{"formula": "bare (101) surface of anatase TiO2", "case": "surface Ti atom (bonded to 5 O, and to F of the adsorbate; 0.6 Å below the adsorbate-free surface's top heavy atom) beside reacted SiF4 (split into F3Si (on O and Ti) and F (on Ti)), coverage 0.86 × 10¹⁴ cm⁻²", "xc": "PBEsol ΔSCF on r2SCAN+rVV10 geometries", "remark": "its lab check passed, but had no case like this; other products may be lower; less sure, as electrons probably drifted into a level that the hole pulls down; less sure for a transition metal in a compound", "Ti 2p3/2 chemical shift referenced to the substrate's own Ti 2p3/2 line [eV]": 0.47}
{"formula": "bare TiSi2 (001) substrate (C54 phase)", "case": "surface Ti atom (bonded to 5 Si, and to Br of the adsorbate; 0.1 Å above the adsorbate-free surface's top heavy atom) beside adsorbed atomic Br, coverage 0.64 × 10¹⁴ cm⁻²", "xc": "r2SCAN ΔSCF on r2SCAN+rVV10 geometries", "remark": "its lab check passed, but had no case like this; the thin slab distorts; the surface is metastable, as it has a lower form; includes a rearrangement of the slab; a bond of the surface opens", "Ti 2p3/2 chemical shift referenced to the substrate's own Ti 2p3/2 line [eV]": 0.83, "initial-state Ti 2p3/2 chemical shift referenced to the substrate signal [eV]": 1.19, "Ti 2p3/2 final-state shift vs. the substrate line [eV]": -0.36}
{"formula": "bare (100) face of TiN", "case": "surface Ti atom (bonded to H and 5 N; level with the adsorbate-free surface's top heavy atom) beside the adsorbed product of the step NH3 → NH2* + H* (NH3 dissociates at a bond to H), coverage 0.86 × 10¹⁴ cm⁻²", "xc": "r2SCAN ΔSCF on r2SCAN+rVV10 geometries", "remark": "its lab check passed, but had no case like this; the program warned about the relaxation's electronic state; the product may have lower forms", "Ti 2p3/2 chemical shift referenced to the substrate's own Ti 2p3/2 line [eV]": 0.25, "initial-state Ti 2p3/2 chemical shift referenced to the substrate signal [eV]": 0.17, "Ti 2p3/2 final-state shift vs. the substrate line [eV]": 0.08}